Computed values

r²SCAN+rVV10 predicts that a C atom (in a molecule with no bond to the surface; bonded to H and 2 C; one of 4 alike) of intact adsorbed benzotriazole on silylated SiO2 (α-cristobalite, (101) face) with 2.4 –OSi(CH₃)₃ and 2.4 residual OH per nm² (coverage 0.61 × 10¹⁴ cm⁻²) (remark: one of several forms of this termination) has a d_C-H of 1.08 angstrom, a lower end of the C–C bond-length range of 1.38 angstrom, a longest C–C bond of 1.41 angstrom and a perpendicular height above the outermost heavy atom of the adsorbate-free substrate of 1.3 angstrom.

r²SCAN+rVV10 predicts that a C atom (bonded to 2 H and 2 C) of intact adsorbed EtCOOH on Ir(111) with one fcc-bound O atom per four top-layer Ir atoms (2×2 periodicity) (coverage 0.98 × 10¹⁴ cm⁻²) (remark: at best metastable, as a reacted form is lower) has a d_C-H of 1.09 angstrom, a lower end of the C–C bond-length range of 1.50 angstrom, a longest C–C bond of 1.52 angstrom and a perpendicular height above the outermost heavy atom of the adsorbate-free substrate of 3.2 angstrom.

r²SCAN+rVV10 gives a C atom (bonded to 3 H and B; one of 3 alike) of intact adsorbed BMe3 on amorphous HfO2 with 6.7 OH per nm² (coverage 0.84 per nm²) (remark: one small patch, and a learned potential made the glass) a d_C-H of 1.10 angstrom, a d_C-B of 1.62 angstrom and a perpendicular height above the outermost heavy atom of the adsorbate-free substrate of 0.6 angstrom.

r²SCAN+rVV10 predicts that a C atom (in C5H5; bonded to H and 2 C; C-C 1.39 to 1.43 Å; one of 2 alike) of reacted NiCp2 (split into C5H5Ni (on N) and C5H5 (on Ti)) on bare TiN(100) (coverage 0.86 per nm²) (remark: other products may be lower) has a d_C-H of 1.08 angstrom and a perpendicular height above the outermost heavy atom of the adsorbate-free substrate of 2.8 angstrom.

r²SCAN+rVV10 gives a C atom (bonded to 3 H and C; one of 9 alike) of intact adsorbed Ta(NtBu)(NEt2)3 on clean Ru(0001) surface (coverage 0.63 × 10¹⁴ cm⁻²) a d_C-H of 1.09 angstrom, a bonded C–C distance of 1.54 angstrom and a perpendicular height above the outermost heavy atom of the adsorbate-free substrate of 4.6 angstrom.

r²SCAN+rVV10 predicts that a C atom (bonded to 3 H and N; one of 3 alike) of intact adsorbed NMe3 on pristine NiSi(010) in the Pnma setting with b as the smallest lattice parameter (coverage 0.89 × 10¹⁴ cm⁻²) (remark: the thin slab distorts; the surface is metastable, as it has a lower form) has a d_C-H of 1.09 angstrom, a d_C-N of 1.48 angstrom and a perpendicular height above the outermost heavy atom of the adsorbate-free substrate of 2.4 angstrom.

r²SCAN+rVV10 predicts that a C atom (in C5H5Mg; bonded to H, 2 C and Mg; one of 5 alike) of the adsorbed product of the step MgCp2 → Mg(C5H5)* + C5H5* on adsorbate-free Ge(100) with buckled Ge-Ge dimers in a p(2×2) arrangement (coverage 0.78 × 10¹⁴ cm⁻²) (remark: the product may have lower forms) has a d_C-H of 1.08 angstrom, a lower end of the C–C bond-length range of 1.41 angstrom, a longest C–C bond of 1.42 angstrom, a d_C-Mg of 2.33 angstrom and a perpendicular height above the outermost heavy atom of the adsorbate-free substrate of 3.6 angstrom.

r²SCAN+rVV10 gives a C atom (bonded to H, 2 C and Ru, and to Mo of the surface) of intact adsorbed RuCp2 on bare Mo(110) (coverage 0.89 per nm²) (remark: partly dissociated, with a bond stretched by over 18%) a d_C-H of 1.09 angstrom, a lower end of the C–C bond-length range of 1.52 angstrom, a longest C–C bond of 1.55 angstrom, a d_C-Ru of 2.33 angstrom, a length of the C-Mo bond to the substrate of 2.19 angstrom and a perpendicular height above the outermost heavy atom of the adsorbate-free substrate of 2.3 angstrom.

r²SCAN+rVV10 predicts that a C atom (bonded to H and 2 O) of intact adsorbed HCOOH on clean Cu(100) surface (coverage 0.99 × 10¹⁴ cm⁻²) has a d_C-H of 1.09 angstrom, a minimum bond distance r_min(C–O) of 1.22 angstrom, a longest C-O bond distance of 1.31 angstrom and a perpendicular height above the outermost heavy atom of the adsorbate-free substrate of 3.1 angstrom.

r²SCAN+rVV10 predicts that a C atom (in C7H11NTi; bonded to H, 2 C and Ti; one of 5 alike) of the adsorbed product of the step O-H* + O-Ti(C5H5)(NMe2)2* → (O)2Ti(C5H5)(NMe2)* + HNMe2 (earlier: TiCp(NMe2)3 binds at O-H and loses NMe2 as HNMe2) on hydroxylated anatase TiO2(001) surface (4.7 terminal OH/nm²) (coverage 0.78 × 10¹⁴ cm⁻²) (remark: the real surface's full reconstruction is left out; the product may have lower forms) has a d_C-H of 1.08 angstrom, a lower end of the C–C bond-length range of 1.41 angstrom, a longest C–C bond of 1.42 angstrom, a d_C-Ti of 2.37 angstrom and a perpendicular height above the outermost heavy atom of the adsorbate-free substrate of 2.9 angstrom.

r²SCAN+rVV10 gives a C atom (bonded to H and 2 O, and to Al of the surface) of intact adsorbed HCOOH on clean Al(111) surface (coverage 0.91 × 10¹⁴ cm⁻²) a d_C-H of 1.10 angstrom, a minimum bond distance r_min(C–O) of 1.36 angstrom, a longest C-O bond distance of 1.56 angstrom, a length of the C-Al bond to the substrate of 2.09 angstrom and a perpendicular height above the outermost heavy atom of the adsorbate-free substrate of 1.9 angstrom.

r²SCAN+rVV10 gives a C atom (bonded to 2 H, C and S) of intact adsorbed EtSH on hydroxylated α-Al2O3(1-102), with 4.1 terminal OH and 4.1 bridging OH per nm² (coverage 0.82 per nm²) (remark: at best metastable, as a reacted form is lower) a d_C-H of 1.09 angstrom, a bonded C–C distance of 1.52 angstrom, a d_C-S of 1.83 angstrom and a perpendicular height above the outermost heavy atom of the adsorbate-free substrate of 1.6 angstrom.

r²SCAN+rVV10 gives a C atom (in a molecule with no bond to the surface; bonded to H, N and 2 C; one of 2 alike) of intact adsorbed SiH3(NiPr2) on amorphous InGaZnO4 with 6.9 OH per nm² (coverage 0.86 per nm²) (remark: one small patch, and a learned potential made the glass; the surface is metastable, as it has a lower form) a d_C-H of 1.09 angstrom, a d_C-N of 1.49 angstrom, a bonded C–C distance of 1.53 angstrom and a perpendicular height above the outermost heavy atom of the adsorbate-free substrate of 0.8 angstrom.

r²SCAN+rVV10 predicts that a C atom (bonded to 2 H, O and C; one of 4 alike) of intact adsorbed Si(OEt)4 on pristine GaAs (110) facet (coverage 0.74 × 10¹⁴ cm⁻²) has a d_C-H of 1.09 angstrom, a d_C-O of 1.47 angstrom, a bonded C–C distance of 1.51 angstrom and a perpendicular height above the outermost heavy atom of the adsorbate-free substrate of 1.8 angstrom.

r²SCAN+rVV10 gives a C atom (in C2H5Zn; bonded to 3 H and C) of reacted ZnEt2 (split into C2H5Zn (on Ga and O) and C2H5 (on Ga)) on beta-Ga2O3 (010) (clean surface) (coverage 0.73 × 10¹⁴ cm⁻²) (remark: the surface is metastable, as it has a lower form; other products may be lower) a d_C-H of 1.09 angstrom, a bonded C–C distance of 1.53 angstrom and a perpendicular height above the outermost heavy atom of the adsorbate-free substrate of 2.4 angstrom.

r²SCAN+rVV10 gives a C atom (in C4H12NSi; bonded to 3 H and Si; one of 2 alike) of reacted SiMe3(NMe2) (split into C4H12NSi (on C) and CH3 (on C)) on diamond(100)-2×1, clean, symmetric-dimer model (coverage 0.99 × 10¹⁴ cm⁻²) (remark: other products may be lower) a d_C-H of 1.09 angstrom, a d_C-Si of 1.88 angstrom and a perpendicular height above the outermost heavy atom of the adsorbate-free substrate of 3.2 angstrom.